- NbCoPb(110) surface [No. 216], 10.6 Å slab: PBEsol mean nearest-neighbor separation 2.493 Å, distance between the top and bottom atomic planes of the slab 9.089 Å, shortest nearest-neighbor distance 2.353 Å
- GeBi2Te4 [No. 160], atomically thin sheet, number of layers: 2: rVV10 (remark: doubtful) work function 5.46 eV
- MgSn2O3(010) surface [No. 11], 4.0 Å slab: PBE specific surface energy 0.26 J/m²
- theta-CuGa2, neutral V_Ga, copper-rich, 24 atoms/cell: r2SCAN E_form 0.97 eV
- RbAlO2(100) surface [No. 33], 8.5 Å slab: PBE specific surface energy 0.65 J/m²
- HfTiIr2Si4 [No. 6], Zn_Si (site 4 of 4), doped with 6.25% zinc, biaxially strained by +2% in the ordered crystal's own (001) plane: r2SCAN DOS within ~0.4 eV of EF 0.448 states/eV per atom
- LaSi2TaO8 [No. 119]: MACE-MPA-0 (machine-learned potential) V/N 12.1 Å3/atom
- ZnI2O6 [No. 143], atomically thin sheet, 1-layer: PBEsol+D3 (remark: doubtful: it includes the strain energy of another functional's geometry) enthalpy of formation -0.43 eV per atom